First-principles data

compound  space group  case  experimental value  theory  remark  result
hexagonal close-packed Al  -  Li_Al, 1 of 36 replaced  -  DFT-PBEsol  -  substitution energy -0.28 eV
ScSeCl  Pmmn  sheet, 3 layers  -  DFT-r2SCAN  doubtful  electron effective mass 1.83 m_e
In4Al2B2Sb5As3  Imm2  -  -  DFT-r2SCAN  -  volume 26.9 Å³/atom
Cr2Rh9Co  P4/mmm  -  -  DFT-PBEsol  -  density of states within about 0.4 eV of the Fermi level 1.164 states/eV per atom; spin polarisation near the Fermi level 8.27 %; largest spin moment on one atom 1.550 μB
La4Te3S  R-3m  -  -  DFT-r2SCAN  -  formation energy -1.98 eV/atom
Zr3C2Si  P6_3/mmc  neutral Vac_C, supercell of 36 atoms  -  DFT-PBEsol  -  density of states within about 0.4 eV of the Fermi level 0.354 states/eV per atom
BaIn4Bi2(100) surface  P4_2/mnm  film thickness 9.1 Å  -  DFT-HSE06  doubtful: it includes the strain energy of another functional's geometry  surface energy 0.33 J/m2
Ti6CuTe2  P-62m  -  -  DFT-r2SCAN  -  volume 17.6 Å³/atom
SrSiO3  P-1  -  SrSiO3 (C2/c): formation enthalpy -1633.9 kJ/mol (298 K)  DFT-HSE06  doubtful: it includes the strain energy of another functional's geometry  formation energy -3.15 eV/atom
α-GeSe  Pnma  Pt_Ge, Pt doping level: 6.25%  -  r2SCAN+rVV10  -  lattice constant a 10.74 Å; lattice constant b 3.847 Å; lattice constant c 4.551 Å; mean distance from the doped site to its 3 nearest neighbours 2.435 Å; change in volume per atom -1.175 %
Sr4AgAu3Bi4  P-43m  -  -  r2SCAN+rVV10  -  formation energy -0.75 eV/atom
TaNbInC  P-6m2  -  -  BEEF-vdW  -  density of states within about 0.4 eV of the Fermi level 0.429 states/eV per atom
Nb2CoSi2  C2/m  (010) surface, 7.3 Å film  -  DFT-PBEsol  -  density of states within about 0.2 eV of the Fermi level 0.876 states/eV per atom
LaTl5Te4  C2/m  -  -  N12  doubtful: it includes the strain energy of another functional's geometry  formation energy -0.53 eV/atom
Hf3Ti5N8  R-3m  O_N (site 3 of 4), O doping level: 12.5%  -  AM05  -  density of states within about 0.4 eV of the Fermi level 0.403 states/eV per atom
Nb2Co3Sn  -  (10-10) thin film, thickness: approx. 9 Å, indexing: ordered cell  -  HSE03+SOC  -  computed band gap 0.00 eV
Mg3Y2Sc  P4/mmm  -  -  DFT-HSE06  doubtful: it includes the strain energy of another functional's geometry  formation energy -0.11 eV/atom
Mo2CrPtN  P4/mmm  -  -  r2SCAN-L  doubtful  density of states within about 0.4 eV of the Fermi level 0.839 states/eV per atom; spin polarisation near the Fermi level 0.35 %; largest spin moment on one atom 2.060 μB
LaY3Ru4Pb4Si4  Cm  -  -  DFT-PBEsol  -  formation energy -0.65 eV/atom
VMo  Fd-3m  (110) surface, 4.3 Å film  -  DFT-PBEsol  -  work function 4.64 eV
MgZn2InGaO6  Pm  -  -  DFT (LDA)  -  volume 11.6 Å³/atom
Nb2W2Ge3Si5  Pmm2  Bi_Ge (site 2 of 3), 1 of 6 replaced  -  vdW-DF-cx  -  density of states within about 0.4 eV of the Fermi level 0.284 states/eV per atom
Sr3ZnPtO6  R-3c  Rh_Pt, 1 of 4 replaced  -  DFT-PBEsol  -  net spin moment of the cell 1 μB; largest spin moment on one atom 0.441 μB
Pd3In7  Im-3m  Mg_Pd, 1 of 12 replaced  -  DFT-PBEsol  -  substitution energy 1.65 eV